Computed values

| formula | space group | functional | remark | formation energy per atom [eV/atom] |
|---|---|---|---|---|
| Ni<sub>3</sub>AgIn<sub>2</sub> | #107 | SevenNet-0 (machine-learned potential) | - | 0.02 |
| PdNi<sub>5</sub>GeSi<sub>5</sub> | #25 | WC | doubtful: it includes the strain energy of another functional's geometry | -0.45 |